First-principles data

Task: estimate the r2SCAN+U result for AsIrMnO6 (#163).
Answer: As–O nearest-neighbor distance 1.85 angstrom, Ir–O nearest-neighbor distance 1.96 angstrom and Mn–O nearest-neighbor distance 2.16 angstrom

Q: What does r2SCAN+U give for Sr2CuPtO6 (P21/c)?
A: The Cu–O nearest-neighbor distance is 1.94 angstrom, the Pt–O nearest-neighbor distance is 1.95 angstrom and the Sr–O nearest-neighbor distance is 2.47 angstrom.

Task: estimate the r²SCAN result for PdSnY (#189).
Answer: Pd–Sn nearest-neighbor distance 2.78 angstrom and Y–Pd nearest-neighbor distance 3.03 angstrom

Task: estimate the r²SCAN result for Co6Nb3Ta4 (#166).
Answer: closest Co–Co contact distance 2.42 angstrom, Nb–Co nearest-neighbor distance 2.55 angstrom, closest Ta–Ta contact distance 2.64 angstrom, Ta–Co nearest-neighbor distance 2.66 angstrom and Ta–Nb nearest-neighbor distance 2.75 angstrom

Task: estimate the r2SCAN+rVV10 result for Ba7I2Br12 (P-6).
Answer: Ba–Br nearest-neighbor distance 3.18 angstrom and Ba–I nearest-neighbor distance 3.94 angstrom

Task: estimate the r2SCAN+rVV10 result for Cl6CsInRb2 (#14).
Answer: In–Cl nearest-neighbor distance 2.51 angstrom, Rb–Cl nearest-neighbor distance 3.21 angstrom and Cs–Cl nearest-neighbor distance 3.32 angstrom

Task: estimate the r²SCAN result for scandium sesquiselenide (#167).
Answer: Sc–Se nearest-neighbor distance 2.68 angstrom

Task: estimate the r²SCAN result for Bi2ClO4Pu (#123).
Answer: Bi–O nearest-neighbor distance 2.25 angstrom, Pu–O nearest-neighbor distance 2.43 angstrom and Bi–Cl nearest-neighbor distance 3.38 angstrom